HSEsol predicts that a Zn-on-Ga substitution adjacent to a F-on-O substitution in β-gallium(III) oxide (No. 12) (in its lowest form at each charge) (remark: not checked against measurements) has a V_rel (q = 0) of 2.8 Å3, a rate of change of formation energy with (001) in-plane biaxial tensile strain at charge 0 of -47 meV/% and a formation energy change per unit tensile strain under [100] uniaxial stress, defect charge 0 of -2 meV/%.
DD-r2SCAN gives a Sr-on-Hf substitution adjacent to a La-on-Zr substitution in ordered Hf0.5Zr0.5O2 (No. 7) (an ordered alloy, in its lowest form at each charge) (remark: the pair may not be bound; not checked against measurements) a relaxation volume in charge state -3 with the Fermi level at the valence band maximum of 30.2 Å3, a relaxation volume in charge state -3 with the Fermi level at the conduction band minimum of 23.7 Å3, a ∂E^f/∂ε_biax, (001) plane, tensile ε > 0, q = -3, E_F = VBM of -522 meV/% and a formation energy change per unit tensile strain under [100] uniaxial stress, q = -3, E_F at the valence band maximum of -85 meV/%.
r²SCAN gives Cl in an interstitial position in iridium monosilicide (No. 62) (another low site, Cl next to 2 Si and 3 Ir, host Si displaced off the lattice sites, 0.74 Å from the nearest ideal Si site) (remark: rough, from a coarse k-mesh) an Ω_rel of 18.9 Å3.
r²SCAN gives Ta in an interstitial position in zinc-blende gallium(III) arsenide (in its lowest form at each charge) a relaxation volume in charge state +1 with the Fermi level at the valence band maximum of 14.9 Å3, a relaxation volume in charge state +1 with the Fermi level at the conduction band minimum of 32.7 Å3, a ∂E^f/∂ε_biax, (001) plane, tensile ε > 0, q = +1, E_F = VBM of -77 meV/%, a minimum ∂E_form/∂ε over orientations, uniaxial tension along [110] with lateral relaxation, charge state +1, Fermi level at E_v of -47 meV/% and an upper limit over orientations of the formation energy vs. tensile strain slope, uniaxial stress along [110], charge +1, Fermi energy at the valence band edge of -29 meV/%.
HSE predicts that Ba on Hf's site next to W on Hf's site in monoclinic HfO2 (P21/c) (in its lowest form at each charge) (remark: not checked against measurements) has a relaxation volume in charge state -1 with the Fermi level at the valence band maximum of 19.8 Å3 and a relaxation volume in charge state -1 with the Fermi level at the conduction band minimum of 19.7 Å3.
r²SCAN gives an Al-site vacancy adjacent to a Hf-on-Al substitution in sapphire (aluminum oxide) (in its lowest form at each charge) (remark: not checked against measurements) a V_rel (q = 0) of 12.2 Å3.
DD-r2SCAN gives a substitutional Si dopant adjacent to a substitutional N dopant in diamond-cubic germanium (No. 227) (in its lowest form at each charge) a V_rel (q = 0) of -21.9 Å3, a min. slope of formation energy vs. (001) biaxial tensile strain across orientational variants of the defect, charge 0 of 118 meV/%, an upper bound over defect orientations of the formation energy change per unit tensile biaxial strain in the (001) plane, defect charge 0 of 138 meV/%, a dE_f/dε for uniaxial stress ∥ [110] (ε > 0 in tension, q = 0, min. over orientations) of 5 meV/% and a dE_f/dε for uniaxial stress ∥ [110] (ε > 0 in tension, q = 0, max. over orientations) of 119 meV/%.
r²SCAN predicts that N at a vacancy of Pt near Pt on Al's site in platinum dialuminide (No. 225) has an Ω_rel (supercell size: 192 sites) of -9.8 Å3, a d_min(defect–Al) of 1.93 Å and a Bader charge on the N point-defect atom of -2.43 e.